DFT results

When an Y-for-Sc substitution in Ni$_2$ScGe$_2$ (I4/mmm) (substitution level 1/5) is calculated with r²SCAN, the substitution energy E$_{sub}$ is -0.5 eV.

When TaHf$_2$TiSe$_8$ (C2/m) is calculated with rev-vdW-DF2, the ΔE$_f$ is -1.1 eV/atom.

When a two-dimensional crystal of Sb$_2$S$_3$ (antimony sulfide) (P2$_1$/m) (1-layer slab) is calculated with rVV10, the cleavage energy is 0.5 J/m2.

When the (001) surface of CrTa$_2$ (I4/mmm) (t$_{film}$ = 14.5 Å) is calculated with GGA-PBEsol, the near-Fermi-level density of states (DOS, window half-width ≈ 0.2 eV) is 0.911 states/eV per atom.

When ordered In$_{0.5}$Al$_{0.5}$Po (I4/mcm) is calculated with r²SCAN, the maximum phonon frequency at Γ (simulation cell) is 304.6 cm^-1.

When the (100) surface of Ni$_8$PtV$_2$ (C2/m) (t$_{film}$ = 12.4 Å) is calculated with r²SCAN (remark: doubtful: it includes the strain energy of another functional's geometry), the surface formation energy is 3.0 J/m2.

We ran PET-OMat-S (machine-learned potential) on Ni$_5$Co$_6$Ir (Immm) and found that its ΔE$_f$ is 0.0 eV/atom.

When an I-for-Se substitution (site 1 of 3) in La$_8$As$_3$Se$_5$ (R$\bar{3}$m) (substitution level 1/10) is calculated with vdW-DF3-opt1, the near-Fermi-level density of states (DOS, window half-width ≈ 0.4 eV) is 0.492 states/eV per atom.

We ran r²SCAN on ZnNiBaAs$_2$ (I$\bar{4}$m2) and found that its volume per atom is 21 Å^3/atom.

We ran r²SCAN on ScMn2C2 (Fddd) and found that its a is 6.212 Å, its length of lattice vector b is 7.979 Å, its c lattice constant is 8.526 Å, its ρ$_{calc}$ is 5.622 g/cm^3, its mean nearest-neighbour (NN) spacing is 1.969 Å and its average distance between Sc and its 10 nearest neighbours is 2.626 Å.

We ran GGA-PBEsol on AlGaCu$_2$Sc$_4$ (R$\bar{3}$m) and found that its near-Fermi-level density of states (DOS, window half-width ≈ 0.4 eV) is 0.763 states/eV per atom.

We ran HSE on a neutral Ti-on-Al antisite defect in Al$_2$Ni$_2$RhIrTi$_2$ (P$\bar{4}$m2) (32-atom simulation cell) and found that its near-Fermi-level density of states (DOS, window half-width ≈ 0.4 eV) is 0.549 states/eV per atom.

We ran r²SCAN on Fe substituting for Mn (6-fold site) in Cr3Mn3Te8 (R-3m) (1 in 6) and found that its substitution energy E$_{sub}$ is 1.3 eV.

We ran HSE on ZnTiN$_2$ (zinc titanium nitride) (I$\bar{4}$2d) and found that its a is 4.587 Å and its c lattice constant is 9.112 Å.

When a neutral Zr-on-Nb antisite (site 1 of 2) in ZrNb3N4 (P-6m2) (32-atom cell) is calculated with r2SCAN+SOC, the near-Fermi-level density of states (DOS, window half-width ≈ 0.4 eV) is 0.261 states/eV per atom.

We ran HSE on a Na-for-vanadium substitution in A15 PdV$_3$ (Pm$\bar{3}$n) (substitution level 1/24) and found that its substitution energy E$_{sub}$ is 3.0 eV.

When a Zn-for-Au substitution in AlAu$_2$Hf (Fm$\bar{3}$m) (substitution level 1/16) is calculated with r²SCAN (remark: doubtful), the substitution energy E$_{sub}$ is 0.9 eV.

When a slab cut parallel to the (11$\bar{2}$0) plane of PdBa$_2$Ge (≈9-Å-thick layer with the outermost Pd substituted by Pt, indices in the ordered crystal's lattice basis) is calculated with GGA-PBEsol, the work function is 2.7 eV.

We ran BLYP on the (100) surface of Ir$_2$SrSi$_2$ (I4/mmm) (t$_{film}$ = 16.4 Å) and found that its work function is 3.4 eV.

When VIn$_3$O$_4$ (Imm2) is calculated with r²SCAN, the a is 5.763 Å, the length of lattice vector b is 7.684 Å, the c lattice constant is 6.698 Å, the ρ$_{calc}$ is 5.144 g/cm^3, the mean nearest-neighbour (NN) spacing is 1.976 Å and the average distance between V and its 4 nearest neighbours is 1.730 Å.

When the (001) surface of Fe$_3$N$_2$ (Pnma) (t$_{film}$ = 22.0 Å) is calculated with r²SCAN, the near-Fermi-level density of states (DOS, window half-width ≈ 0.2 eV) is 0.519 states/eV per atom, the DOS spin polarization near E$_F$ is -27.77 % and the maximum local spin moment is 3.244 μ_B.

We ran SG4 on La6Co2Pd (P-31m) and found that its near-Fermi-level density of states (DOS, window half-width ≈ 0.2 eV) is 0.991 states/eV per atom.

We ran GGA-PBEsol on a Sn-for-Zr substitution in TaZrK$_2$O$_6$ (Fm$\bar{3}$m) (substitution level 1/4) and found that its substitution energy E$_{sub}$ is 5.5 eV.

When Cu$_2$Y$_2$O$_5$ (C2/m) is calculated with PBEsol+DMFT, the max. long-lived d moment (PM state) is 0.540 μ_B, the largest instantaneous d-shell magnetic moment is 0.868 μ_B and the quasi-particle mass in units of the bare band mass is 5.439.

We ran HSE03 on the (110) surface of BiNbZr$_2$ (P4/mmm) (t$_{film}$ = 7.8 Å) (remark: doubtful: it includes the strain energy of another functional's geometry) and found that its surface formation energy is 1.4 J/m2.

We ran LAK on a neutral Pb-on-Mg antisite (next to 4 S and 2 Se) in Mg2Pb4S5Se (Pmm2) (24-atom cell, from the pure elements) (remark: doubtful: it includes the strain energy of another functional's geometry) and found that its E$_f$ is 2.0 eV.

We ran r²SCAN on W3Ta2NbPt6 (C2/m) and found that its ρ$_{calc}$ is 19.15 g/cm^3, its mean nearest-neighbour (NN) spacing is 2.762 Å, its a is 7.821 Å, its length of lattice vector b is 8.226 Å, its c lattice constant is 6.185 Å and its angle between the a and c axes of the conventional cell is 108.4 degrees.

When the (100) surface of Cs2AuMnBr6 (I4/mmm) (7.7 Å film) is calculated with HISS, the maximum local spin moment is 4.139 μ_B.

When the (110) surface of GaLaSe$_2$ (Pmc2$_1$) (t$_{film}$ = 10.2 Å) is calculated with r²SCAN, the surface formation energy is 0.7 J/m2.

When the (100) surface of AgZnPO4 (I-4) (7.7 Å film) is calculated with HSEsol, the calculated E$_{gap}$ is 3.8 eV.

When a Sc-for-W substitution (site 1 of 3) in MoW$_3$S$_5$Te$_3$ (P3m1) (substitution level 1/9) is calculated with PBEsol+SOC (remark: doubtful), the cell spin magnetic moment is 0.035 μ_B and the maximum local spin moment is 0.005 μ_B.

We ran HSE on a neutral Br vacancy (site 1 of 2) in CaIn2PbBr6 (R3) (30-atom cell) and found that its calculated max. energy gap near E$_F$ is 1.890 eV, its calculated HOMO-LUMO energy gap ΔE$_{HL}$ is 1.163 eV, its cell spin magnetic moment is 1 μ_B and its maximum local spin moment is 0.236 μ_B.